Calculated properties

r2SCAN gives a neutral Cu-on-In antisite (10-fold site) in intermetallic CaCu4In8 (C2/m, #12) (pure-element reservoirs, 26-atom supercell) a ΔEf of -0.4 eV. rVV10 predicts that a neutral Ag vacancy in Mg6Ag2Ga (P-3m1) (36-atom cell, from the pure elements) (remark: doubtful: it includes the strain energy of another functional's geometry) has a ΔEf of 0.9 eV. WC gives a neutral Ir interstitial in IrAsTe (P21/c, #14) (pure-element reservoirs, 24-atom supercell) (remark: doubtful: it includes the strain energy of another functional's geometry) a ΔEf of 3.0 eV. PBEsol predicts that a neutral Co-on-Cu antisite (next to 4 Co, 4 Cu and 4 Pt) in intermetallic Co3Pt2Cu3 (Pmmm, #47) (pure-element reservoirs, 32-atom supercell) has a ΔEf of 0.0 eV.